formula, space group, system, method, remark, result
the gas-phase oxidative addition RhCp + H2O → RhHCp(OH), -, -, CCSD(T)//ωB97X-D3(BJ), "the same calculation in ωB97M-V missed its lab check on activation energies; its basis overbinds saddles with such heavy atoms, so the barrier is probably too low", "activation enthalpy at 298 K (from separated reactants, triplet path) 34.0 kJ/mol"
"magnesium- and silicon-codoped wurtzite AlN, with 16.7% and 16.7% of cation sites occupied, respectively", -, "zero external stress, single Al32Mg8Si8N48 SQS cell, concerted ferroelectric switching via layered hexagonal geometry", GGA-PBEsol, not checked against measurements, "switching barrier 207.0 meV per formula unit; energy of the reversed state relative to the start, with the dopants left in place 0.8 meV per formula unit; spontaneous polarization (half the charge switched along c) 133.4 μC/cm²"
SiGe (F-43m) with Ga on 6.25% of the Si sites (1.5×10²¹ cm⁻³), -, "ordered alloy, periodic array of neutral dopants, at the undoped r2SCAN lattice, no spin-orbit coupling", HSE06 on r²SCAN geometries, not checked against measurements, Fermi level below the valence band edge (undoped host with as many holes in rigid bands) 0.446 eV; density of states at the Fermi level (undoped host with as many holes in rigid bands) 5.4e+21 per eV per cm³
gas-phase dissociation Si(CH2tBu)Cl3 → Si(CH2tBu)Cl2 + Cl, -, -, ωB97M-V//ωB97X-D3(BJ), not checked against measurements, bond dissociation energy at 0 K 4.83 eV
adsorbate-free Mo(110), -, "C atom (bonded to H, 2 C and Ru; one of 4 alike) of intact adsorbed Ru(EtCp)2, areal coverage of 0.89 per square nanometer", r²SCAN ΔSCF on r²SCAN+rVV10 geometries, "not checked against measurements; partly dissociated, with a bond stretched by over 18%", "core-level C 1s binding-energy shift (relative to C bonded to H, 2 C and Ru in gaseous Ru(EtCp)2, 1.43, 1.43 and 2.18 Å from its heavy neighbours, after adding the adsorbate-free surface's work function) -0.72 eV; initial-state part of the C 1s shift (relative to C bonded to H, 2 C and Ru in gaseous Ru(EtCp)2, 1.43, 1.43 and 2.18 Å from its heavy neighbours, after adding the adsorbate-free surface's work function) 1.35 eV; final-state (screening) part of the C 1s shift (relative to C bonded to H, 2 C and Ru in gaseous Ru(EtCp)2, 1.43, 1.43 and 2.18 Å from its heavy neighbours, after adding the adsorbate-free surface's work function) -2.07 eV"
Ag (single atom) / free-standing pristine 1L 1T-SnS2, -, where the adatom comes to rest, r²SCAN+rVV10, the spin state depends on the k-mesh, Hirshfeld moment of Ag 0.05 μB; net spin moment 1 μB
isolated neutral Sn–Sb atom pair, -, "lowest potential curve found, separated-atom asymptote set to zero", scalar-relativistic CCSD(T), not checked against measurements, interaction energy (0.9 Å apart) 469.4 eV; interaction energy (1 Å apart) 297.5 eV; interaction energy (1.1 Å apart) 188.7 eV; interaction energy (1.2 Å apart) 120.8 eV; interaction energy (1.3 Å apart) 78.25 eV; interaction energy (1.4 Å apart) 51.11 eV
CH2NH adsorbed on Si-terminated tetragonal WSi2(112), -, -, rev-vdW-DF2, -, shortest bond from adsorbate C to surface Si 1.93 Å; shortest bond from adsorbate N to surface Si 1.75 Å; C-H bond length within the adsorbate 1.10 Å; C-N bond length within the adsorbate 1.47 Å; N-H bond length within the adsorbate 1.02 Å
amorphous In-Ga-Zn-O (In:Ga:Zn = 3:1:2), -, "O atom (bonded to 1 In, 1 Ga and 2 Zn; 2.85 Å from the defect) at an O vacancy (charge +2; the missing O was bonded to 1 In, 1 Ga and 2 Zn; nearest metals Zn at 2.0 Å, Zn at 2.3 Å, In at 2.6 Å, Ga at 2.6 Å and In at 3.3 Å)", HSE06 on r²SCAN geometries, such values missed their lab check; a learned potential made the glass, quadrupole coupling C_Q of ¹⁷O -3.08 MHz
amorphous In-Ga-Zn-O (In:Ga:Zn = 4:2:3), -, "O atom (bonded to 1 In, 1 Ga and 1 Zn; 2.80 Å from the defect) at an O vacancy holding one H (charge +1; as H on metal; the missing O was bonded to 2 In and 2 Ga; nearest metals Ga at 1.8 Å, Ga at 2.1 Å, In at 2.5 Å, In at 2.5 Å and Zn at 3.2 Å)", r²SCAN, such values missed their lab check; a learned potential made the glass, quadrupole coupling C_Q of ¹⁷O 5.04 MHz; field-gradient asymmetry η 0.40
polar orthorhombic (Pca21) ZrO2 with Ti on 6.25% of the cation sites, -, "one Zr30Ti2O64 quasi-random supercell as a single-domain (111) film, equibiaxial strain of -1%, Voigt axes set with 1 on the long axis and 3 on the polarization vector counted from the fluorite structure", r²SCAN+rVV10, not checked against measurements, elastic constant C44 87 GPa; elastic constant C55 90 GPa; elastic constant C66 129 GPa
amorphous Al2O3 with 7.2 F per nm², -, "reaction F* + aniline → NHPh* + HF, 1.11 nm² cell, gas at 10 Pa", transition-state theory on ωB97M-V//r²SCAN+rVV10, r2SCAN+rVV10 missed its lab check on sticking probabilities; one patch of a glass that a learned potential made; the slab has a lower form, log10 of the reverse rate constant in s⁻¹ (250 °C) 11.9; log10 of the reaction probability per collision (250 °C) -7.9
V_O with added H near the a-Al2O3/a-InGaZnO4 interface, -, distance from interface 1 into the amorphous InGaZnO4: 1.5 Å, HSE06, one site in one model; the carrier is trapped on other atoms nearby; not checked against measurements, binding energy (positive if bound) relative to a free H atom (charge +1 before and after) 3.05 eV
Pbca Hf0.5Zr0.5O2 with 12.5% W on the cation sublattice and 6.25% of the cation sites left vacant for charge compensation, -, "fully relaxed Zr14Hf12W4O64 supercell, one special quasi-random structure", GGA-PBEsol, not checked against measurements, shortest edge of the pseudocubic cell 4.983 Å; middle edge of the pseudocubic cell 5.041 Å; longest edge of the pseudocubic cell 5.225 Å
4H-SiC, -, "nitrogen interstitial defect complexed with a nitrogen interstitial defect, 4H polytype, charge +1, spin 1/2, about C1 symmetry, nucleus: C with 4 Si at 1.79 to 1.90 Å, 2.81 Å from the atom with the most spin", PBEsol on HSE06 geometries, this charge is never the stable one, isotropic ¹³C hyperfine coupling a 17.9 MHz; axial ¹³C hyperfine coupling b (A∥ = a + 2b) 3.67 MHz; net spin on the atom (in its Voronoi cell) 0.033 electrons
the reaction SiH2I* → SiHI* + H* on Si-terminated TaSi2(10-12), -, -, r²SCAN+rVV10//rev-vdW-DF2, the same calculation in rev-vdW-DF2 missed its lab check, activation barrier from the adsorbed reactant 0.27 eV
Si, Fd-3m, "Mg on Si's site at the Lomer edge dislocation, Burgers vector 1/2⟨110⟩, line along ⟨110⟩, glide plane (001), core structure: 5/7 ring, one defect per 15.4 Å of line", r²SCAN, not checked against measurements; the crystal between the cell's cores is strongly sheared, "transition level above the bulk valence band (-1/-2, at the core) 0.46 eV; transition level above the bulk valence band (+1/0, in the bulk) 0.08 eV; transition level above the bulk valence band (0/-1, in the bulk) 0.28 eV; transition level above the bulk valence band (-1/-2, in the bulk) 0.60 eV"
a-Si3N4 with 4.3 NH2 sites and 4.3 NH sites per nm² of surface, -, "surface N atom (bonded to 2 H and Si, and to Al of the adsorbate; 0.9 Å below the adsorbate-free surface's top heavy atom) beside intact adsorbed AlMe2(OiPr), areal coverage of 0.86 per square nanometer", PBEsol ΔSCF on r²SCAN+rVV10 geometries, "its lab check passed, but had no case like this; one small patch, and a learned potential made the glass; the surface is metastable, as it has a lower form", "core-level N 1s binding energy (from the vacuum level of the adsorbate-free surface, calibrated to one measured line) 403.35 eV; core-level N 1s binding-energy shift (relative to the substrate's own line) 2.19 eV"
gas-phase reaction GeCl3(NEtMe) → GeHCl3 + MeN=CHMe, -, -, transition-state theory on ωB97M(2)//PBE0-D3(BJ), not checked against measurements, log10 of the high-pressure rate constant in s⁻¹ (200 °C) -18.1; log10 of the high-pressure rate constant in s⁻¹ (300 °C) -12.6; log10 of the high-pressure rate constant in s⁻¹ (400 °C) -8.8
gas-phase dissociation SiMeCl⁻ → SiCl⁻ + CH3, -, -, ωB97M-V//ωB97X-D3(BJ), not checked against measurements, dissociation energy at 0 K 2.81 eV
baddeleyite-type HfO2, -, "silicon substituting for hafnium complexed with the oxygen self-interstitial, charge +1, at a 3-fold site of O, C1 symmetry, local vibrational mode: the only one, mainly a stretch of O-O", RPBE at r²SCAN's lattice, "its lab check passed, but had no case like this", harmonic wavenumber 1002 cm-1
"silanol-terminated SiO2 (α-cristobalite, (101) face) with 4.9 single ≡Si–OH sites per nm²", -, "surface O atom (bonded to H and Si, and to Zr of the adsorbate; 0.1 Å above the adsorbate-free surface's top heavy atom; one of 2 alike) beside intact adsorbed ZrF4, areal coverage of 0.61 per square nanometer", PBEsol ΔSCF on r²SCAN+rVV10 geometries, "its lab check passed, but had no case like this", "core-level O 1s binding energy (from the vacuum level of the adsorbate-free surface, calibrated to one measured line) 539.54 eV; core-level O 1s binding-energy shift (relative to the substrate's own line) 1.60 eV"
"near-interfacial V_O in an amorphous Al2O3/In3GaZn2O8 bilayer, both layers amorphous", -, "at a depth of 0.4 Å in amorphous Al2O3 from interface 2, with 2 Al and 2 Zn nearest neighbors", HSE06, one site in one model, "net spin moment (charge state 0) 0.00 μB; shortest distance across the vacancy, Zn-Zn (charge state 0) 2.57 Å"
Rh, "Fm-3m, No. 225", "(5 -1 1) facet, unreconstructed (100) vicinal", r²SCAN+rVV10 on rescaled PBEsol geometries, not checked against measurements, surface energy 3.09 J/m2